DFT results

In in Cmcm was studied in HSE12s (remark: doubtful), where its mean carrier speed at the Fermi energy equals 14.97 10⁵ m/s. Within LDA, Sn2ZrS5Se in P3m1 ((0001)-plane biaxial strain: -1.6%) is found to have an energy difference ΔE with respect to the unstrained lattice of 5.863 meV per atom and a half-trace of the in-plane stress tensor (compression negative) of -2.765 GPa. Mg2AuZn3 in R-3m was studied in HSE06 (remark: without LO-TO splitting), where its highest optical phonon frequency at Γ equals 270 cm-1. Within PET-OMat-S (machine-learned potential), Ga2AlB2N5 in R3m is found to have a V/N of 9.2 A^3/atom. Within PBEsol, IrMn2Ge in P4/mmm is found to have a V/N of 12.9 A^3/atom. Within PBEsol, RuW2MoCN in Imm2 is found to have a density of states within about 0.4 eV of the Fermi energy of 0.581 states/eV per atom, an ω_max(Γ) of the simulation cell of 762.0 cm-1 and a ΔE_mix vs. Imm2 Mo3RuCN and Imm2 W3RuCN of -16.31 meV per atom. Within PET-OMat-S (machine-learned potential), Mo2Au in Fmmm is found to have a V/N of 16.4 A^3/atom. Ca2PF in Pmmn ((001)-plane biaxial strain: +2%) was studied in HSE06, where its calculated min. direct gap equals 2.038 eV, its energy difference ΔE with respect to the unstrained lattice equals 5.824 meV per atom and its half-trace of the in-plane stress tensor (compression negative) equals 2.104 GPa. ordered In0.5Ga0.25Al0.25P0.75As0.25 in Cm (keeping the In2GaAlP3Sb lattice) was studied in HSE06, where its calculated bandgap equals 1.38 eV. Within HSE06, Sn2WZrSe4S4 in P-1 is found to have a V/N of 25.1 A^3/atom. Hf6CO2 in P-31m was studied in PBEsol, where its intrinsic resistivity at 300 K equals 115.8 uOhm cm. Within optB88-vdW, PbSi4GeC4 in Cm (remark: doubtful: it includes the strain energy of another functional's geometry) is found to have a formation energy from the elements of 0.33 eV per atom. SnInAg in Ima2 was studied in HSE06 (remark: doubtful: it includes the strain energy of another functional's geometry), where its formation energy from the elements equals 0.01 eV per atom. GaRhFeZr in F-43m was studied in LDA (remark: without LO-TO splitting), where its highest optical phonon frequency at Γ equals 231 cm-1. Within PBEsol, ordered Hf0.25Zr0.5Ti0.25O2 in P-42m is found to have a calculated bandgap of 3.44 eV. IrPtSn4 in P4/mmm was studied in SG4, where its elastic stiffness coefficient c44 equals 42.32 GPa, its ν_VRH equals 0.353, its longitudinal acoustic velocity (polycrystalline average) equals 4.013 km/s, its polycrystalline shear wave velocity equals 1.913 km/s and its Debye temperature from elastic constants equals 229.9 K. Within r2SCAN, MnPtNi4 in Cmmm is found to have a lattice parameter a of 3.639 Å, a lattice constant b of 10.74 Å, a c of 3.656 Å, a density of 11.27 g/cm^3, an average nearest-neighbor distance ⟨d_NN⟩ of 2.491 Å and a minimum first-shell distance around Pt of 2.579 Å. Within r2SCAN+rVV10, Sc3AlN4 in Cmmm is found to have a V/N of 10.7 A^3/atom. NaHS in I4/m was studied in PBEsol, where its static ε_r equals 10.4. Within r2SCAN, BaSr5O6 in C2/m (remark: without LO-TO splitting) is found to have a highest optical phonon frequency at Γ of 430 cm-1. Within SCAN, PbRhHfLi in F-43m is found to have an electron effective mass m* of 2.12 m0. InGa4P2As3 in R3m (+2.4% biaxial strain in the (0001) plane, other dimensions held) was studied in r2SCAN, where its lowest zone-centre optic mode frequency (negative when imaginary) equals 44.18 cm-1. Within PBEsol, Ag2CuSr3As3 in R32 (4 GPa) (remark: without LO-TO splitting) is found to have a highest optical phonon frequency at Γ of 248 cm-1. Within PBEsol+DMFT, Rh2LaSiAs in I4mm is found to have a highest long-lived on-site d-electron moment in the paramagnetic (PM) phase of 0.088 μB, a largest instantaneous d-shell moment m_inst of 1.190 μB and a ratio of the quasiparticle effective mass to the band mass of 1.102.